DFT results

[r2SCAN+D3(BJ)] Mg2Zn3Se4Te (#160): effective mass of electrons = 0.15 mₑ
[LDA] BaWS4 (I41/a): effective mass of electrons = 2.00 mₑ
[GGA-PBEsol] Al7P4Sb3 (#146): effective mass of electrons = 0.31 mₑ
[GGA-PBEsol] Cs2SrZn2Se2S2 (#12): effective mass of electrons = 0.24 mₑ
[MS-B86bl] ScAg2GaS4 (#82): effective mass of electrons = 1.00 mₑ
[GGA-PBEsol] GaNbO4 (F-43m) (remark: doubtful): effective mass of electrons = 0.89 mₑ
[r²SCAN] Cu3VO3Te (#160): effective mass of electrons = 2.73 mₑ
[r2SCAN+rVV10] Zr2S3Se (#6): effective mass of electrons = 0.62 mₑ
[revTPSS] HgSc2Se4 (P-42m): effective mass of electrons = 0.20 mₑ
[mBEEF] SrBi2S4 (#166): effective mass of electrons = 0.35 mₑ
[r²SCAN] Ga4Al3N7 (#160): effective mass of electrons = 0.36 mₑ
[LDA] Sr3PBr3 (Pm-3m): effective mass of electrons = 0.40 mₑ
[GGA-PBEsol] Ca2Zn3CdSe4Te2 (#1): effective mass of electrons = 0.14 mₑ
[N12] LuGaAl2O6 (#160): effective mass of electrons = 0.41 mₑ
[GGA-PBEsol] KNaCu2Br4 (#23): effective mass of electrons = 0.61 mₑ
[r²SCAN] RbLiHfF6 (#149): effective mass of electrons = 0.63 mₑ